{"formula": "In1 Sn2 Te3", "sg": "C2/m, monoclinic", "xc": "r2SCAN meta-GGA", "volume per atom [A^3/atom]": 31.5}
{"formula": "Ti3Zn", "sg": "I4/mmm", "xc": "HSE06 hybrid DFT", "volume per atom [A^3/atom]": 16.2}